BaS2 [C2/c] by r2SCAN+rVV10 => rms atomic displacement of barium per Cartesian direction at 298 K 0.118 Å, rms atomic displacement of sulfur per Cartesian direction at 298 K 0.128 Å
La3ScO6 [R-3] by DFT-r2SCAN => rms atomic displacement of lanthanum per Cartesian direction at 298 K 0.072 Å, rms atomic displacement of scandium per Cartesian direction at 298 K 0.073 Å, rms atomic displacement of oxygen per Cartesian direction at 298 K 0.088 Å